Within r²SCAN on HSE06 geometries, Bi on Si's site in diamond cubic Si (Fd-3m) (charge 0, spin 1/2, about Td symmetry, nucleus: Si with 4 Si at 2.35 to 2.36 Å, 5.78 Å from the atom with the most spin, mean of 12 alike) (remark: the cell is far too small for this state) is found to have a net spin on the atom (in its Voronoi cell) of 0.004 electrons. The point defect Mn_{Hf} in hafnium zirconium oxide (HfZrO4) (Pc) (polar orthorhombic phase, Hf and Zr in alternate (001) planes, charge +1, spin 2, about C1 symmetry, nucleus: Zr with 7 O at 2.02 to 2.33 Å, 3.28 Å from the atom with the most spin) was studied in r²SCAN on HSE06 geometries (remark: a state with opposed spins is lower; the ground state is unsure), where its net spin on the atom (in its Voronoi cell) equals 0.004 electrons.